HSE06 (partly with r2SCAN force constants) + T-matrix and Boltzmann transport run on GaInZnO4 [R3m, rhombohedral], niobium atom occupying an indium lattice site (Nb_In), ordered model, q = +2, n_def = 1×10²⁰ cm⁻³, T = 300 K, BTE-RTA without phonon-carrier scattering (remark: the same calculation in r2SCAN missed its lab check on dopants that give free carriers; the defect's scattering is probably a little low; the change in the bonds probably reaches beyond the atoms calculated; the real, disordered material conducts heat much less well) finished: phonon mean free path (below which 50% of the heat is carried) = 180 nm